We ran LDA on a (11-20)-oriented rhombohedral In2NP surface (R3m, no. 160) (thickness t = 5.7 Å) and found that its CBM depth below vacuum is 4.77 eV.